Compound, Symmetry, Case, Theory, Remark, Result
ZrPtNi2Si4, "Pm, #6", -, rSCAN, -, DOS near E_F (about ±0.2 eV) 0.373 states/eV per atom
HfTeS2, -, nanosheet, LDA, doubtful, DOS near E_F (about ±0.2 eV) 0.063 states/eV per atom
AlB2-type WB2, -, -, BLYP, -, DOS near E_F (about ±0.2 eV) 0.548 states/eV per atom
Zr2HF, "P-4m2, #115", at 6 GPa, r2SCAN, -, DOS near E_F (about ±0.2 eV) 0.407 states/eV per atom; mean Fermi velocity ⟨v_F⟩ 3.563 10⁵ m/s